First-principles data

gamma-Cu3SbS3
functional: DFT (r2SCAN)
elastic shear modulus: 17 GPa
elastic modulus: 45 GPa

Ni3Hg2S2 [R-3m]
functional: DFT (r2SCAN)
elastic shear modulus: 30 GPa
elastic modulus: 79 GPa

LuMn6Sn4Ge2 [No. 191]
functional: DFT (r2SCAN)
elastic shear modulus: 57 GPa
elastic modulus: 135 GPa

TiW2 [No. 69]
functional: DFT (r2SCAN)
elastic shear modulus: 86 GPa
elastic modulus: 230 GPa

ordered ZnGe0.5Si0.5P2 [No. 82]
functional: r2SCAN+rVV10
elastic shear modulus: 57 GPa
elastic modulus: 142 GPa

Zr2V2C3 [No. 12]
functional: DFT (r2SCAN)
elastic shear modulus: 135 GPa
elastic modulus: 332 GPa

η-AuSn4 [Ccce]
functional: DFT (r2SCAN)
elastic shear modulus: 13 GPa
elastic modulus: 36 GPa
experiment: AuSn4 (phase not stated): Young's modulus 71 GPa (resonance)

BaAu3Cd2 [Pnma]
functional: DFT (r2SCAN)
elastic shear modulus: 15 GPa
elastic modulus: 42 GPa

Ni5Zn2Sb [No. 65]
functional: DFT (r2SCAN)
elastic shear modulus: 47 GPa
elastic modulus: 130 GPa

ZnSbAs [No. 160]
functional: r2SCAN+rVV10
elastic shear modulus: 19 GPa
elastic modulus: 52 GPa

Li7W5O16 [No. 8]
functional: DFT (r2SCAN)
elastic shear modulus: 62 GPa
elastic modulus: 158 GPa

SrAg3O4 [No. 223]
functional: DFT (r2SCAN)
elastic shear modulus: 34 GPa
elastic modulus: 93 GPa

LaAgOTe [No. 129]
functional: DFT (r2SCAN)
elastic shear modulus: 33 GPa
elastic modulus: 85 GPa

HgZn2Se3 [Cc]
functional: r2SCAN+rVV10
elastic shear modulus: 23 GPa
elastic modulus: 61 GPa

LaMnSbO [No. 129]
functional: DFT (r2SCAN)
elastic shear modulus: 37 GPa
elastic modulus: 92 GPa

Zr4TiN5 [R-3m]
functional: DFT (r2SCAN)
elastic shear modulus: 160 GPa
elastic modulus: 399 GPa

NiInSb [No. 216]
functional: r2SCAN+rVV10
elastic shear modulus: 39 GPa
elastic modulus: 103 GPa

Ag2CuCoO4 [No. 10]
functional: DFT (r2SCAN)
elastic shear modulus: 49 GPa
elastic modulus: 134 GPa

Ag2BeSiTe4 [I-42m]
functional: DFT (r2SCAN)
elastic shear modulus: 18 GPa
elastic modulus: 49 GPa

triclinic disilver dimolybdate
functional: DFT (r2SCAN)
elastic shear modulus: 18 GPa
elastic modulus: 47 GPa

NiAs-type titanium(II) sulfide
functional: DFT-PBEsol
elastic shear modulus: 99 GPa
elastic modulus: 245 GPa

Mo3Ir [Pm-3n]
functional: DFT (r2SCAN)
elastic shear modulus: 118 GPa
elastic modulus: 313 GPa

Hf2Zn [No. 139]
functional: DFT (r2SCAN)
elastic shear modulus: 65 GPa
elastic modulus: 166 GPa

Bi2In2Se5 [No. 164]
functional: r2SCAN+rVV10
elastic shear modulus: 19 GPa
elastic modulus: 50 GPa